First-principles data

At the DFT (PBEsol) level, cubic RuAg2 (space group Fm-3m) shows a maximum site-projected spin moment of 1.622 μB.
At the PBE+U level, orthorhombic BaNb5VO16 (space group Amm2) shows a maximum site-projected spin moment of 0.000 μB.